DFT results

Sr₂ZnGeN [P1̄, no. 2], neutral Zn-site vacancy, 30 atoms/cell by vdW-DF-C09 => density of states within about 0.4 eV of the Fermi level 0.207 states/eV per atom
TiAl3 [I4/mmm] by SCAN => density of states within about 0.4 eV of the Fermi level 0.368 states/eV per atom
Heusler MnFe₂Al, Mo on the Mn site, sublattice concentration 1/8 by r²SCAN (remark: not the ground state; doubtful) => density of states within about 0.4 eV of the Fermi level 0.955 states/eV per atom, spin polarisation near the Fermi level -46.24 %, net spin moment of the cell 57.27 μB, largest spin moment on one atom 2.819 μB
Ir₂Ga [P2/m, no. 10], neutral H interstitial, 24 atoms/cell by HSE06 => density of states within about 0.4 eV of the Fermi level 0.331 states/eV per atom
MgCuP [P63/mmc] by HSE03 => density of states within about 0.4 eV of the Fermi level 0.047 states/eV per atom, shear modulus (Hill average) 28.30 GPa, Young's modulus (Hill average) 76.62 GPa, elastic constant C11 182.8 GPa, elastic constant C12 114.5 GPa, elastic constant C13 36.18 GPa
CrNiP [P6̄2m, no. 189], neutral antisite Ni on the Cr sublattice, 27 atoms/cell by PBEsol => density of states within about 0.4 eV of the Fermi level 0.817 states/eV per atom, spin polarisation near the Fermi level -2.89 %, net spin moment of the cell 7.804 μB, largest spin moment on one atom 1.488 μB
La₅Sb₃Br [P6₃/mcm, no. 193], neutral Sb-site vacancy, 36 atoms/cell by PBEsol => density of states within about 0.4 eV of the Fermi level 0.851 states/eV per atom
TiMoC [I41md] by PBEsol => density of states within about 0.4 eV of the Fermi level 0.655 states/eV per atom
ZrTi₂TaN₄ [P2/m, no. 10] by r²SCAN => density of states within about 0.4 eV of the Fermi level 0.408 states/eV per atom
Zr₄NbCN₄ [R3̄m, no. 166], neutral Zr-site vacancy (next to 6 N), 30 atoms/cell by HSE06 => density of states within about 0.4 eV of the Fermi level 0.194 states/eV per atom
Ca₃InO [Pm3̄m, no. 221] by LDA => density of states within about 0.4 eV of the Fermi level 0.571 states/eV per atom
Pt₂CuAl [Pmmm, no. 47], neutral Pt-site vacancy, 32 atoms/cell by HSE03 => density of states within about 0.4 eV of the Fermi level 0.212 states/eV per atom
Fe2Pt3Ni3 [I4122], neutral Fe vacancy, 32-atom cell by PBEsol => density of states within about 0.4 eV of the Fermi level 0.894 states/eV per atom, spin polarisation near the Fermi level -41.38 %, net spin moment of the cell 34.31 μB, largest spin moment on one atom 3.103 μB
L12 MnPt3 [Pm-3m], Pd substituting for Pt, 1 in 24 by PBEsol => density of states within about 0.4 eV of the Fermi level 0.878 states/eV per atom, spin polarisation near the Fermi level 37.91 %, net spin moment of the cell 33.44 μB, largest spin moment on one atom 3.784 μB
CoPtNi₂Al₄ [P4mm, no. 99], Mn on the Co site, sublattice concentration 1/4 by AM05 => density of states within about 0.4 eV of the Fermi level 0.468 states/eV per atom
Sr₂N₂Cl [C2/c, no. 15], neutral N-site vacancy, 30 atoms/cell by PBEsol => density of states within about 0.4 eV of the Fermi level 0.372 states/eV per atom
Mg₂AuIn [P4/mmm, no. 123] by optB88-vdW => density of states within about 0.4 eV of the Fermi level 0.346 states/eV per atom
Ti5Cu3 [P4/mmm], neutral Ti-on-Cu antisite (site 2 of 2), 32-atom cell by LDA => density of states within about 0.4 eV of the Fermi level 1.005 states/eV per atom
Hf₄Ni₃P₈ [P4̄m2, no. 115], Te on the P site (site 3 of 4), Te doping level: 6.25% by PBEsol => density of states within about 0.4 eV of the Fermi level 0.428 states/eV per atom
NbMoS₂Se₂ [Pm, no. 6] by rVV10 => density of states within about 0.4 eV of the Fermi level 0.399 states/eV per atom
MgTi₂Rh₃ [P4/mmm, no. 123], neutral Ti-site vacancy, 24 atoms/cell by PBEsol => density of states within about 0.4 eV of the Fermi level 0.490 states/eV per atom
Y₂Ni₂Si [C2/m, no. 12] by LDA => density of states within about 0.4 eV of the Fermi level 0.717 states/eV per atom
CaMgNiGe₂ [I4̄m2, no. 119], neutral antisite Mg on the Ni sublattice, 25 atoms/cell by HSE06 => density of states within about 0.4 eV of the Fermi level 0.228 states/eV per atom
La₂AuIn₈ [P4/mmm, no. 123] by PBEsol => density of states within about 0.4 eV of the Fermi level 0.440 states/eV per atom
Nb2CP [P63/mmc], neutral P vacancy, 32-atom cell by rSCAN => density of states within about 0.4 eV of the Fermi level 0.361 states/eV per atom
ordered Sn₀.₃₇₅Si₀.₆₂₅ [P3m1, no. 156], neutral Sn-site vacancy (next to 4 Sn), 32 atoms/cell by r²SCAN (remark: doubtful) => density of states within about 0.4 eV of the Fermi level 0.204 states/eV per atom
La2Pt4Al3Si [P-4m2] by HSE06 => density of states within about 0.4 eV of the Fermi level 0.479 states/eV per atom
ordered W₀.₈Mo₀.₂C [P6̄m2, no. 187], Ti on the W site (site 1 of 2), sublattice concentration 1/16 by r2SCAN+SOC => density of states within about 0.4 eV of the Fermi level 0.233 states/eV per atom
ZrRu₃C [Pm3̄m, no. 221], Na on the Zr site, sublattice concentration 1/8 by OFR2 => density of states within about 0.4 eV of the Fermi level 0.404 states/eV per atom
Ba₂Ga₃Si [Fmmm, no. 69], As on the Si site, sublattice concentration 1/4 by PBEsol => density of states within about 0.4 eV of the Fermi level 0.482 states/eV per atom
Mo2CrRuN4 [P-3m1] by r²SCAN => density of states within about 0.4 eV of the Fermi level 0.666 states/eV per atom
MnFe₃Ni₈ [F222, no. 22], neutral Fe-site vacancy (next to 2 Mn and 10 Ni), 36 atoms/cell by r²SCAN => density of states within about 0.4 eV of the Fermi level 0.706 states/eV per atom, spin polarisation near the Fermi level -57.30 %, net spin moment of the cell 50.29 μB, largest spin moment on one atom 3.595 μB